Simulation summary

## Ga2AsSb in P21, (100) surface, 11.4-Å-thick slab
HISS+SOC results
work function: 4.66 eV

## Sn2PtS3Se3 in P3m1, P substituting for Se (site 1 of 3), 1 in 12
r2SCAN+D3(BJ)-ATM results
net spin moment of the cell: 1 μB
largest spin moment on one atom: 0.318 μB

## InPb2I5 in Fmmm
HSE results
theoretical widest gap near the Fermi level: 2.484 eV
theoretical gap between filled and empty levels: 2.484 eV

## MgZn4Se4Te in Imm2, (010) surface, 6.1-Å-thick slab
r2SCAN+D3(BJ)-ATM results
electron affinity: 3.55 eV

## TlInF3 in I4/mmm, (100) surface, 6.5 Å film
r²SCAN results
surface energy: 0.36 J/m2

## ZnSbI in Cmcm, 2D sheet, 1L
HSE12+SOC results
electron affinity: 3.71 eV

## SrNiF4 in Cmc21, (010) surface, 14.3-Å-thick slab
GGA-PBEsol results
remark: not the ground state
electron affinity: 4.76 eV

## ScBiSe3 in P21/m, (010) surface, 7.9 Å film
BEEF-vdW results
remark: doubtful: it includes the strain energy of another functional's geometry
surface energy: 0.45 J/m2

## FeCoAs4 in P2/m, Si-for-As substitution (next to 1 As, 2 Co and 1 Fe), 1 of 16 replaced
GGA-PBEsol results
spin polarisation near the Fermi level: -6.14 %
net spin moment of the cell: 0.548 μB
largest spin moment on one atom: 0.199 μB

## Nb3Si2 in P4/mbm, Re substituting for Si, 1 in 12
HSE results
density of states within about 0.4 eV of the Fermi level: 0.401 states/eV per atom

## ZrTi3N in Pm-3m, neutral vacant Zr site, 35-atom cell, chemical potentials of the pure elements
GGA-PBEsol results
defect formation energy: 2.46 eV

## potassium trichloride (KCl3) in P-1, (001) surface, 15.2-Å-thick slab
DFT-LDA results
ionization energy: 7.23 eV

## molybdenum disilicide (MoSi2), (001) thin film, thickness of about 8 Å, with substitution of the outermost Si by As
DFT-LDA results
theoretical band gap: 0.00 eV

## Au3AgSn3 in R-3, Cd substituting for Ag, 1 in 4
r2SCAN+D3(BJ) results
density of states within about 0.4 eV of the Fermi level: 0.340 states/eV per atom

## Sc2AsS in R-3m, (11-20) surface, 3.7-Å-thick slab
HSE results
density of states within about 0.2 eV of the Fermi level: 0.499 states/eV per atom

## LuAl3C3 in P63/mmc, neutral vacant Al site (3-fold site), 56-atom supercell
SCAN+rVV10 results
remark: doubtful: the moment doesn't fit the electron count, so bands are partly filled on this k-mesh
net spin moment of the cell: 1.97 μB
largest spin moment on one atom: 0.312 μB